Q: What does GGA-PBEsol give for Sn3CdS4 in Pm-3m?
A: The ν (Hill average) is 0.309, the aggregate compressional wave velocity VP is 4.326 km/s, the polycrystalline transverse sound velocity is 2.273 km/s and the Debye characteristic temperature from elastic data is 267.5 K.

Q: What does r2SCAN meta-GGA give for Co₂ZrSb₂ in P3̄m1 (at p = 1.5 GPa)?
A: The relative volume change is -1.187 %.

Task: estimate the MS0 result for IrSnS4 in P2/m.
Answer: electronic DOS in a window of about ±0.2 eV centered on the Fermi energy 0.442 states/eV per atom

Q: What does DFT-LDA give for Ir7RhNi2 in P3m1 (remark: doubtful: the average over energy may be far from the value at the Fermi level itself, and can even change the other way)?
A: The electronic DOS in a window of about ±0.2 eV centered on the Fermi energy is 1.412 states/eV per atom.

Task: estimate the r2SCAN meta-GGA result for AlB₃N₃P in Amm2.
Answer: cell length a 2.568 Å, lattice parameter b 6.930 Å, c-axis length 7.743 Å, ρ 3.191 g cm⁻³ and mean NN distance 1.608 Å

Q: What does PET-MAD-S 1.6 (machine-learned potential) give for Ir₁₀VNb in C2/m?
A: The bulk modulus is 277 GPa.

Q: What does GGA-PBEsol give for Co₃Fe₂Mn₅ in P4/mmm (-2% (100) biaxial strain)?
A: The magnetic moment per atom is 1.8 μB per atom.

Task: estimate the GGA-PBEsol result for GaAlNi₃Ta in Pmmm.
Answer: electronic DOS in a window of about ±0.4 eV centered on the Fermi energy 0.670 states/eV per atom

Task: estimate the sX-LDA result for BaSrLaTaO6 in Cm (+1.5% uniaxial strain along [001]).
Answer: theoretical direct band gap 4.981 eV

Q: What does GGA-PBEsol give for ZnAlCo₄Fe₂ in P4/nmm?
A: The theoretical energy band gap is 0.0 eV.

Q: What does r2SCAN meta-GGA give for RuCs₂I₆ in Fm3̄m (at the lattice parameters of Rb₂RuI₆)?
A: The theoretical energy band gap is 0.0 eV.

Q: What does GGA-PBEsol give for Ti4FeRh in P4/mmm?
A: The electronic DOS in a window of about ±0.2 eV centered on the Fermi energy is 0.822 states/eV per atom.

Q: What does PBEsol+DMFT give for Rh₆MnTa in P4/mmm?
A: The largest long-lived d-shell local moment in the paramagnetic state is 3.654 μB and the largest instantaneous d-shell magnetic moment is 3.818 μB.

Task: estimate the GGA-PBEsol result for WNbNaO₆ in P4̄2₁m.
Answer: cell volume per atom 12 Å³/atom

Task: estimate the GGA-PBEsol result for CoZnC₄N₄Se₄ in I4̄.
Answer: magnetic moment per atom 0.2 μB per atom

Task: estimate the MACE-MPA-0 (machine-learned potential) result for Mg₅SrP₄ in P3̄m1.
Answer: modulus of rigidity (Hill average) 24.58 GPa, Hill Young's modulus EH 64.97 GPa, single-crystal elastic constant C11 102.7 GPa, single-crystal elastic constant C12 57.79 GPa, single-crystal elastic constant C13 32.13 GPa and single-crystal elastic constant C33 99.64 GPa